## Hf2TaSe4Te2 [P3m1], -0.5% uniaxial strain along [1-100]
HSEsol+SOC results
computed band gap: 0.00 eV

## kusachiite (copper bismuth oxide)
mBEEF results
remark: not the ground state; doubtful: it includes the strain energy of another functional's geometry
formation energy: -1.15 eV per atom

## CuMo5 [Cmmm]
EAM (force field) results
remark: without LO-TO splitting
highest zone-center phonon frequency: 279 cm⁻¹

## CdBe2STe2 [C222]
HISS results
computed band gap: 1.13 eV

## Zn2SSe [P3m1], at 1 GPa
HSE06 results
computed smallest direct gap: 2.741 eV

## ErGeS [P4/nmm]
PBEsol results
density of states within about 0.2 eV of the Fermi level: 1.738 states/eV per atom
spin polarisation near the Fermi level: -74.03 %
largest spin moment on one atom: 2.600 μB

## Au2CrO2 [P-3m1], +1% biaxial strain in the (0001) plane, other dimensions held
r2SCAN+rVV10 results
remark: doubtful: the k-mesh, or the interpolation on it, may be too coarse
net magnetic moment: 0.54 μB per atom

## Ba4Pd2CuAuP4 [Imm2]
SOGGA results
density of states within about 0.4 eV of the Fermi level: 0.327 states/eV per atom